Computed values

With r²SCAN, we obtain for an O atom (bonded to 2 Ga and 1 Zn at 1.83 to 1.97 Å) in reduced-density amorphous InGaZnO<sub>4</sub> (ρ = 5.24 g cm⁻³) (undefected host, quenched structure no. 5) (remark: such values missed their lab check; a learned potential made the glass) a C_Q (e²qQ/h) of ¹⁷O of 4.74 MHz and a quadrupole asymmetry parameter η of 0.66.
With r2SCAN+rVV10, we obtain for Hf<sub>0.5</sub>Zr<sub>0.5</sub>O<sub>2</sub> with the monoclinic P21/c structure, Er acceptors on 6.25% of the cation sublattice, O-site vacancies (1.56%) providing charge compensation (ε<sub>xx</sub> = ε<sub>yy</sub> = +2% referred to the polar phase's (111) plane, this phase's own lowest-energy orientation, one SQS realization, Hf<sub>15</sub>Zr<sub>15</sub>Er<sub>2</sub>O<sub>63</sub>) an effective coordination number of Er of 6.8, an average bond distance of Er to its bonded neighbors of 2.256 Å, an effective coordination number of Hf of 6.6, an average bond distance of Hf to its bonded neighbors of 2.121 Å, an effective coordination number of Zr of 6.6 and an average bond distance of Zr to its bonded neighbors of 2.135 Å.
With PBE0-D3(BJ)//ωB97X-D3(BJ), we obtain for OH⁻ formation from SiF(OH) by gas-phase DEA with loss of neutral SiF (remark: not checked against measurements) a thermochemical threshold at 0 K of 3.74 eV.
Calculations on a bilayer of H-WSTe (S-W-Te from the bottom) on MoSe2 midway between AbA BaB and AbA CbC stacking (sites lettered from the bottom, anions in capitals, strained to a common lattice) with optB86b-vdW (remark: not checked against measurements; sensitive to the choice of valence shells) yield an E − E(AbA BaB) of 18.95 meV per unit cell and a distance from the top atomic plane of the lower layer to the bottom atomic plane of the upper layer of 3.206 Å.
With ωB97M-V/SMD//B3LYP-D4 with no outer waters, we obtain for [RuF3(H2O)3]+ in water (octahedral, spin multiplicity 3) an intrinsic atomic orbital (IAO) charge of the Ru atom of 1.87 e, a mean IAO partial charge on the F ligands of -0.55 e, an IAO group charge averaged over the water ligands of 0.27 e, a partial charge on the most positive H atom from intrinsic atomic orbital analysis of 0.464 e and a spin density condensed to the ruthenium atom of 1.65.
With transition-state theory on HSE06-D3(BJ)//r2SCAN+rVV10, we obtain for the reaction O-[C3H9Si]* + HfCl4 → O-HfCl3* + [C3H9Si]Cl at a full inhibitor layer of (dimethylamino)trimethylsilane (bound by SiMe3(NMe2) + H* → SiC3H9* + C2H7N; 2.7 per nm²), less one molecule per cell, on amorphous WO<sub>3</sub> with 4.1 OH/nm² (model of the native oxide on W) (1.46 nm² supercell, gas pressure 10 Pa) (remark: not checked against measurements; one patch of a glass that a learned potential made; with estimated vibrations) a log10 of the surface reaction rate constant relative to the adsorbed state, k in s⁻¹, T = 250 °C of -9.3.
Calculations on the reaction O-MoOCl3* + H2O + H2O → O-MoOCl2(OH)* + HCl + H2O (co-reactant's ligand exchange; following O-H* + MoOCl4 → O-MoOCl3* + HCl; the grafted Mo is bonded to one O of the surface) on α-cristobalite SiO2(101) with 4.9 single silanols per nm² (1.63 nm² cell) with ωB97M-V//r2SCAN+rVV10 (remark: r2SCAN+rVV10 missed its lab check on barriers; a lower path may exist; no saddle was found) yield an E<sub>a</sub> from the adsorbed state of 1.57 eV.
Calculations on a substitutional Co impurity at the B site in BN [F-43m] with DD-RSH-CAM (remark: this method missed its lab check on levels) yield a zero-phonon line energy E<sub>ZPL</sub> for capture of an electron by the defect with charge 0 of 4.15 eV, a d<sub>FC</sub> (electron capture, initial charge state 0) of 0.44 eV, an average phonon energy for electron capture in charge state 0 of 141 meV, a lower bound to the Huang-Rhys S factor for electron capture at a centre in charge state 0 of 3.1, a classical barrier for nonradiative electron capture in the 0 charge state of 7.86 eV and a peak photon energy emitted if electron capture by the 0 charge state is radiative of 3.72 eV.